Task: estimate the LAK result for ScAu2 [I4/mmm].
Answer: density of states within about 0.2 eV of the Fermi energy 0.328 states/eV per atom and Fermi velocity averaged over the Fermi surface 6.236 10⁵ m/s

Task: estimate the DFT (LDA) result for AlBNAs [R3m] (pressurized to 1 GPa).
Answer: density of states within about 0.2 eV of the Fermi energy 0.146 states/eV per atom

Task: estimate the DFT (PBEsol) result for RuTiBa2O6 [P4/mmm].
Answer: density of states within about 0.2 eV of the Fermi energy 0.369 states/eV per atom, spin polarization around the Fermi energy 17.77 % and maximum local spin moment 0.379 μ_B

Q: What does DFT (PBEsol) give for NbVN2 [Pmm2] (+2.25% biaxial strain in the (001) plane, other dimensions held)?
A: The density of states within about 0.2 eV of the Fermi energy is 0.132 states/eV per atom, the energy difference ΔE with respect to the unstrained lattice is 24.52 meV/atom and the average in-plane stress (tensile positive) is 17.37 GPa.

Q: What does DFT (LDA) give for AgPd3 [Cmmm]?
A: The density of states within about 0.2 eV of the Fermi energy is 1.102 states/eV per atom and the Fermi velocity averaged over the Fermi surface is 3.386 10⁵ m/s.

Task: estimate the r2SCAN+D3(BJ) result for 2H-NbTe2 [P63/mmc].
Answer: density of states within about 0.2 eV of the Fermi energy 0.984 states/eV per atom, Voigt–Reuss–Hill shear modulus 20.67 GPa, VRH Young's modulus 52.23 GPa, C11 100.5 GPa, C12 28.56 GPa and C13 11.37 GPa

Q: What does PBE+D3(BJ) give for MoPBr [P-6m2] (pressurized to 6 GPa)?
A: The density of states within about 0.2 eV of the Fermi energy is 0.777 states/eV per atom.

Q: What does DFT (r2SCAN) give for CrLaGe3 [P63/mmc] (NSP calculation)?
A: The density of states within about 0.2 eV of the Fermi energy is 0.668 states/eV per atom.

Task: estimate the DFT (PBEsol) result for antimony tetroxide [P42/mnm].
Answer: density of states within about 0.2 eV of the Fermi energy 0.319 states/eV per atom and total-energy difference E − E_C2/c 182.4 meV/atom

Q: What does DFT (r2SCAN) give for Sn2Ge2TeO [P4mm]?
A: The density of states within about 0.2 eV of the Fermi energy is 0.489 states/eV per atom.

Q: What does DFT (r2SCAN) give for Sn2NiCo [Pnnm]?
A: The density of states within about 0.2 eV of the Fermi energy is 0.567 states/eV per atom.

Task: estimate the AM05 result for Li2I3 [R-3c] (pressurized to 8 GPa).
Answer: density of states within about 0.2 eV of the Fermi energy 0.516 states/eV per atom